Calculated properties

PtNi4Cu4 (space group I4/mmm) was studied in EAM (force field), where its lowest optical-branch frequency at the BZ center (negative for an imaginary mode) equals 120.2 cm⁻¹.
Within DFT-PBEsol, the (100) surface of YPt2Si (space group Pnma) (10.9 Å film) is found to have a work function of 4.87 eV.
Within r2SCAN+D3(BJ), Ca5Sr4Ba4(100) (space group I4/m) (7.4 Å film) is found to have a work function of 2.32 eV.
Within DFT (r2SCAN), BaSiS3 (space group C2/m) is found to have an atomic volume of 25.4 Å³/atom.
A substitutional chromium impurity at the cobalt site (Cr_Co) in γ′-Co3Ta (1 in 24) was studied in DFT (r2SCAN), where its spin polarization P close to the Fermi level equals -61.35 % and its largest atomic spin magnetic moment equals 2.651 μB.
AlAg7(100) (space group I4/mmm) (6.1 Å film) was studied in DFT-PBEsol, where its D(E) averaged from about 0.2 eV below to about 0.2 eV above EF equals 0.297 states/eV per atom.
Within hybrid DFT (HSE06), InTlZn3Se6 (space group R3) (remark: doubtful: it includes the strain energy of another functional's geometry) is found to have an energy relative to the composition-weighted average of Zn3In2Se6 and Zn3Tl2Se6 in their R3 forms of -1.192 meV atom⁻¹.
Zr5ScNbRh5 (space group P1) (far pair) was studied in DFT (r2SCAN), where its closest separation of the Sc atom pair equals 4.573 angstrom.
Within DFT (r2SCAN), TaHfC2 (space group P4/nmm) is found to have an a-axis length of 3.217 angstrom, a cell length c of 9.076 angstrom, a crystal density of 13.56 g/cc, an average distance from each atom to its closest neighbor of 2.229 angstrom and a shortest interatomic distance of 2.204 angstrom. When Ta0.5Hf0.5C (alloy, rock salt, Fm-3m) is measured, the density is 13.6 g/cm³ (X-ray diffraction).
TaCo2Ni (space group R-3m) was studied in MACE-MPA-0 (machine-learned potential), where its lowest optical-branch frequency at the BZ center (negative for an imaginary mode) equals 90.94 cm⁻¹.
The (001) surface of TlPO3 (space group P21/c) (18.1 Å film) was studied in DFT-PBEsol, where its specific surface energy equals 0.14 J m-2.
A substitutional manganese impurity at the titanium site (Mn_Ti) in NbTiSi2As2 (space group P4mm) (1 in 4) was studied in vdW-DF2, where its D(E) averaged from about 0.4 eV below to about 0.4 eV above EF equals 0.339 states/eV per atom, its spin polarization P close to the Fermi level equals 8.56 %, its net spin magnetisation per cell equals 1.625 μB and its largest atomic spin magnetic moment equals 1.932 μB.
InY3S(100) (space group Cmcm) (3.9 Å film) was studied in DFT-PBEsol, where its specific surface energy equals 1.23 J m-2.
A (110)-oriented film of GaNi2Zr (about 8 Å thick, with In for the outermost Ga) was studied in DFT (LDA), where its work function equals 4.14 eV.
Within DFT-PBEsol, In6Ir4Ba(100) (space group I-42m) (10.5 Å film) is found to have a specific surface energy of 1.43 J m-2.
The (100) surface of KGeNO (space group Pca21) (5.7 Å film) was studied in hybrid DFT (HSE06), where its valence band maximum below the vacuum level equals 4.83 eV.